Computed values

Crystal  Symmetry  Case  Functional  Remark  Result
Ru  P6_3/mmc, No. 194  ordered alloy with Sn substituting for 1 of 16 Ru atoms, cell formula Ru15Sn, SG P-6m2, charge 0, tensile axis [0001], other σij = 0  GGA-PBEsol  not checked against measurements; earlier instabilities weren't tested; the pure host has one before its peak  ideal tensile strength σ_ideal at the first Cauchy stress maximum 33.9 GPa; critical engineering strain εc at peak tensile stress 12.5 %; change in ideal tensile strength relative to the pure host -28.8 %
Cu  Fm-3m  ordered alloy with Mo on 1 of 16 Cu sites, neutral Cu15Mo cell of symmetry Im-3m, in tension along [110], other stresses relaxed  r²SCAN  not checked against measurements; run without spin, though a magnetic state lies lower at the highest stress; earlier instabilities weren't tested  ideal tensile strength σ_ideal at the first Cauchy stress maximum 4.70 GPa; critical engineering strain εc at peak tensile stress 6.9 %; change in ideal tensile strength relative to the pure host -13.5 %
Al2Pt  Fm-3m, No. 225  CaF2-type, under uniaxial tensile stress along [221]  GGA-PBEsol  the same calculation in r2SCAN missed its lab check; in r2SCAN an instability sets in before the peak  ideal tensile strength σ_ideal at the first Cauchy stress maximum 18.9 GPa
Mo  Im-3m, No. 229  ordered alloy with Ga substituting for 1 of 16 Mo atoms, neutral Mo15Ga supercell, space group Pm-3m, uniaxial tension along [100], transverse stresses relaxed  RPBE  not checked against measurements; earlier instabilities weren't tested  ideal tensile strength σ_ideal at the first Cauchy stress maximum 22.3 GPa; critical engineering strain εc at peak tensile stress 12.5 %; change in ideal tensile strength relative to the pure host -18.6 %